Simulation summary

Calculations on bis(ethylcyclopentadienyl)ruthenium adsorbed on a full inhibitor layer of butanoic acid (bound by nPrCOOH + OH* → C4H7O2* + H2O; 3.4 per nm²) on amorphous SiO2 with 4.1 OH per nm² (1.45 nm² cell) with transition-state theory on r2SCAN+rVV10 (remark: not checked against measurements; one patch of a glass that a learned potential made; the slab has a lower form; with estimated vibrations) yield an Arrhenius parameter E<sub>a</sub> of molecular desorption at 250 °C of 0.74 eV, a log10 of the desorption prefactor of the molecularly adsorbed species in s⁻¹ at 250 °C of 18.2, a common logarithm of k<sub>des</sub> in s⁻¹ for the molecularly adsorbed species leaving intact at 150 °C of 9.4, a common logarithm of k<sub>des</sub> in s⁻¹ for the molecularly adsorbed species leaving intact at 250 °C of 11.1 and a common logarithm of k<sub>des</sub> in s⁻¹ for the molecularly adsorbed species leaving intact at 350 °C of 12.2.
Calculations on an In atom (bonded to 4 O and 1 H; to 5 O without the defect; 2.21 Å from the defect) at an O vacancy holding one H (charge -1; as H on metal; the missing O was bonded to 2 In and 1 Ga; nearest metals Ga at 1.6 Å, In at 2.3 Å, Ga at 3.3 Å, In at 3.6 Å and In at 3.7 Å) in a-InGaZnO<sub>4</sub> at a low density of 4.75 g/cm³ with r2SCAN (remark: such values missed their lab check, which had only other elements; a learned potential made the glass; metals trap two of the electrons, and in HSE06 such forms are almost never as stable as charge +1) yield a QCC C_Q for In-115 of -250 MHz and a quadrupole asymmetry parameter η of 0.35.
With rev-vdW-DF2, we obtain for the SiN(CH<sub>3</sub>)<sub>2</sub>/Mo(110) adsorption system a nearest-neighbour Si_ads–Mo_surf distance of 2.46 angstrom, an intra-adsorbate C–N bond length of 1.45 angstrom and an intra-adsorbate N–Si bond length of 1.72 angstrom.
Calculations on the polar Pca2₁ phase of HfO<sub>2</sub> with 6.25 cat.% Ce ((001) film at -1% biaxial strain, one quasi-random Hf30Ce2O64 cell) with HSE06 on r2SCAN+rVV10 geometries (remark: not checked against measurements) yield a calculated bandgap energy (counting any defect levels) of 4.1 eV.
With ωB97M-V//ωB97X-D3(BJ), we obtain for the gas-phase diatomic YI dissociating to Y + I (remark: not checked against measurements; includes a large, rough spin-orbit shift; an atom's spin-orbit lowering may be too small) a bond dissociation energy (BDE) at 0 K of 3.55 eV.
With scalar-relativistic MP2, we obtain for the isolated neutral Be–Br diatomic system (lowest electronic state found, head-on collision, by centre-of-mass energy) (remark: not checked against measurements) a minimum interatomic separation R<sub>min</sub> in a collision at 1 eV of 1.432 angstrom, a minimum interatomic separation R<sub>min</sub> in a collision at 3 eV of 1.368 angstrom, a minimum interatomic separation R<sub>min</sub> in a collision at 10 eV of 1.224 angstrom, a minimum interatomic separation R<sub>min</sub> in a collision at 30 eV of 1.020 angstrom, a minimum interatomic separation R<sub>min</sub> in a collision at 100 eV of 0.738 angstrom and a minimum interatomic separation R<sub>min</sub> in a collision at 300 eV of 0.519 angstrom.
With PBE0-D3(BJ)/SMD//B3LYP-D4, we obtain for the aqueous cleavage of the Si-O bond of Si(OH)3-OC2H5 (a cluster model of deposited SiO2) by acid hydrolysis with H3O⁺ (3 further explicit waters, etchant at 1 mol/L, associative path) (remark: this method missed its lab check; the change with temperature is unreliable; probably too high, as the hydronium must stay beside the bond) a log10 of the Eyring rate constant per bond (s⁻¹) at 80 °C and 1 M etchant of 1.0 and a log10 of the Eyring rate constant per bond (s⁻¹) at 160 °C and 1 M etchant of 1.3.
Calculations on the reaction OH(surface) + 1/2 Br2(g) → Br(surface) + 1/2 O2(g) + 1/2 H2(g) on OH-covered bixbyite-type In<sub>2</sub>O<sub>3</sub>(111) with 3.4 nm⁻² bridge-bonded OH, after one-for-one Br-for-OH exchange of 2.3 OH nm⁻² (1.78 nm² cell) with RPBE//r2SCAN+rVV10 (remark: not checked against measurements) yield a mean reaction energy between zero coverage and this coverage of 1.01 eV.